DFT results

According to r2SCAN meta-GGA, Y3MnRh8 in R3m has a mean net atomic charge of Y from Bader analysis of 1.69 e, a mean net atomic charge of Mn from Bader analysis of 0.78 e and a mean net atomic charge of Rh from Bader analysis of -0.73 e.

At the r2SCAN+rVV10 level, Tl2(C2H2O4)(C2O4) in No. 14 shows a mean net atomic charge of Tl from Bader analysis of 0.86 e, a mean net atomic charge of H from Bader analysis of 0.67 e, a mean net atomic charge of C from Bader analysis of 1.75 e and a mean net atomic charge of O from Bader analysis of -1.26 e.

At the r2SCAN+U+rVV10 level, Cs2AgMnCl5 in No. 36 shows a mean net atomic charge of Cs from Bader analysis of 0.86 e, a mean net atomic charge of Ag from Bader analysis of 0.57 e, a mean net atomic charge of Mn from Bader analysis of 1.43 e and a mean net atomic charge of Cl from Bader analysis of -0.74 e.

At the r2SCAN meta-GGA level, La4Mg3Ir2 in No. 10 shows a mean net atomic charge of La from Bader analysis of 1.07 e, a mean net atomic charge of Mg from Bader analysis of 0.10 e and a mean net atomic charge of Ir from Bader analysis of -2.28 e.

According to r2SCAN meta-GGA, Ca4UN4 in No. 12 has a mean net atomic charge of Ca from Bader analysis of 1.37 e, a mean net atomic charge of U from Bader analysis of 2.31 e and a mean net atomic charge of N from Bader analysis of -1.82 e.

At the r2SCAN+rVV10 level, K2AgPSe4 in Fddd shows a mean net atomic charge of K from Bader analysis of 0.82 e, a mean net atomic charge of Ag from Bader analysis of 0.29 e, a mean net atomic charge of P from Bader analysis of 0.50 e and a mean net atomic charge of Se from Bader analysis of -0.61 e.

According to r2SCAN meta-GGA, Zr6Pd2O in No. 14 has a mean net atomic charge of Zr from Bader analysis of 0.97 e, a mean net atomic charge of Pd from Bader analysis of -2.15 e and a mean net atomic charge of O from Bader analysis of -1.49 e.

At the r2SCAN meta-GGA level, RuIrTe4 in No. 10 shows a mean net atomic charge of Ru from Bader analysis of -0.08 e, a mean net atomic charge of Ir from Bader analysis of -0.40 e and a mean net atomic charge of Te from Bader analysis of 0.12 e.

According to r2SCAN meta-GGA, NbMnRu2 in No. 225 has a mean net atomic charge of Nb from Bader analysis of 1.26 e, a mean net atomic charge of Mn from Bader analysis of 0.67 e and a mean net atomic charge of Ru from Bader analysis of -0.96 e.

At the r2SCAN meta-GGA level, monoclinic cupric fluoride in No. 14 shows a mean net atomic charge of Cu from Bader analysis of 1.42 e and a mean net atomic charge of F from Bader analysis of -0.71 e.

At the r2SCAN meta-GGA level, CaYPd5Ge2 in No. 123 shows a mean net atomic charge of Ca from Bader analysis of 1.35 e, a mean net atomic charge of Y from Bader analysis of 1.85 e, a mean net atomic charge of Pd from Bader analysis of -0.60 e and a mean net atomic charge of Ge from Bader analysis of -0.11 e.

At the r2SCAN meta-GGA level, Ti3NbRu4 in No. 47 shows a mean net atomic charge of Ti from Bader analysis of 1.45 e, a mean net atomic charge of Nb from Bader analysis of 1.16 e and a mean net atomic charge of Ru from Bader analysis of -1.38 e.

According to r2SCAN+U+rVV10, CrOF in Cmcm has a mean net atomic charge of Cr from Bader analysis of 1.93 e, a mean net atomic charge of O from Bader analysis of -1.22 e and a mean net atomic charge of F from Bader analysis of -0.71 e.

At the r2SCAN meta-GGA level, Mg4Ru in I4/m shows a mean net atomic charge of Mg from Bader analysis of 1.31 e and a mean net atomic charge of Ru from Bader analysis of -5.22 e.

According to r2SCAN+rVV10, PrTbYb2S6 in No. 11 has a mean net atomic charge of Pr from Bader analysis of 1.96 e, a mean net atomic charge of Tb from Bader analysis of 1.95 e, a mean net atomic charge of Yb from Bader analysis of 1.86 e and a mean net atomic charge of S from Bader analysis of -1.27 e.

According to r2SCAN meta-GGA, LiCo5S8 in No. 216 has a mean net atomic charge of Li from Bader analysis of 0.86 e, a mean net atomic charge of Co from Bader analysis of 0.81 e and a mean net atomic charge of S from Bader analysis of -0.62 e.